* amorphous InGaZnO4 (cooled at 270 K/ps), O atom (neighbours Zn at 1.92 Å (which has 4 O), Zn at 2.08 Å (4 O), In at 2.16 Å (5 O), In at 2.28 Å (5 O); 3.24 Å from the defect) at an O vacancy (charge +2; the missing O was bonded to 1 In, 1 Ga and 1 Zn; nearest metals In at 2.6 Å, Zn at 2.7 Å, Zn at 2.8 Å, Ga at 2.9 Å and In at 3.1 Å): r2SCAN (remark: not checked against measurements; a learned potential made the glass; includes a lasting rearrangement of the glass; without the cell's charged background, about 0.2 eV higher per unit of positive charge; with the core hole its sign may differ) initial-state O 1s binding-energy shift (relative to its element's mean in the defect-free film) 0.33 eV, initial-state O 1s binding-energy shift (relative to the same atom without the defect) 0.52 eV